Simulation summary

Within r2SCAN, a silver-for-cadmium substitution in monoclinic H2CdO2 (substitution level 1/6) is found to have a net spin moment of the cell of 1 μB and a largest spin moment on one atom of 0.482 μB.
trigonal Ti2TaO6 (space group #162) was studied in PBEsol, where its net moment equals 0.1 μB per atom.
Within r2SCAN, a sodium-for-barium substitution in rhombohedral RuLaBa2O6 (space group #148) (substitution level 1/6) (remark: not the ground state) is found to have a net spin moment of the cell of 8 μB and a largest spin moment on one atom of 1.733 μB.
The (001) surface of PdCu2 (space group I4/mmm) (8.9 Å film) was studied in r2SCAN, where its density of states within about 0.2 eV of the Fermi level equals 0.309 states/eV per atom.
HgZn3Te4 (space group Pmn21) was studied in r2SCAN, where its lattice constant a equals 8.775 Å, its lattice constant b equals 7.598 Å and its lattice constant c equals 7.229 Å.
tetragonal RhFeBaP2 (space group #119) was studied in MS1, where its volume equals 19 Å³ per atom.
A (110) slab of tetragonal BeSr3N2O (space group #123) (7.9 Å thick layer) was studied in r2SCAN, where its electron affinity equals 1.7 eV.
orthorhombic Co3RhLa2As4 (space group #21) was studied in AM05, where its density of states within about 0.4 eV of the Fermi level equals 0.660 states/eV per atom, its spin polarisation near the Fermi level equals 0.92 % and its largest spin moment on one atom equals 0.863 μB.
Within r2SCAN, a neutral gallium-on-copper antisite defect in orthorhombic Ga2CuAu4 (space group #55) (28 atoms per supercell) is found to have a mean outward shift of the defect site's first shell of neighbours of 0.051 Å and a largest shift of a host atom of 0.339 Å.
A (110) slab of cubic AlCuNiNb (space group #216) (10.6 Å thick layer) was studied in r2SCAN, where its density of states within about 0.2 eV of the Fermi level equals 0.454 states/eV per atom.
Within HSE06, HfZr3Pt4Ga2Bi2 (space group C2) is found to have an energy of formation of -1.1 eV per atom.
Within r2SCAN, an iron-for-ruthenium substitution in L21 AlRu2Nb (substitution level 1/16) is found to have a substitution energy of 1.2 eV.
A (11-20) slab of rhombohedral Ni3Co (space group #166) (6.1 Å thick layer) was studied in MACE-MPA-0 (machine-learned potential), where its surface energy equals 2.8 J/m².
Within r2SCAN, orthorhombic ordered In0.375Ga0.625As (space group #42) is found to have a lattice constant a of 8.243 Å, a lattice constant b of 8.246 Å and a lattice constant c of 23.36 Å.
Within HSE06, a manganese-for-cobalt substitution in cubic TaCoSr2O6 (space group #225) (substitution level 1/4) is found to have a net spin moment of the cell of 4 μB and a largest spin moment on one atom of 3.229 μB.
Within LDA, the (11-20) surface of HgGeS (space group P3m1) (5.3 Å film) (remark: doubtful: it includes the strain energy of another functional's geometry) is found to have a surface energy of 0.4 J/m².